Computed values

1. In-Ga-Zn oxide (amorphous, 3:2:1 metal atomic ratio), H atom (of a hydroxyl; nearest O at 0.973 and 2.31 Å; its O has Ga at 2.10 Å (which has 5 O), In at 2.14 Å (5 O), In at 2.33 Å (6 O)) at interstitial H (charge -1; as a hydroxyl; nearest metals Ga at 2.6 Å, In at 2.7 Å, In at 2.8 Å, In at 3.0 Å and In at 3.4 Å): DFT-r2SCAN (remark: such values missed their lab check, which had only other elements; a learned potential made the glass; it may ionize in a larger cell; metals trap two of the electrons, and in HSE06 such forms are almost never as stable as charge +1) electric quadrupole coupling constant C_Q of the ²H nucleus 0.274 MHz, EFG asymmetry parameter η 0.03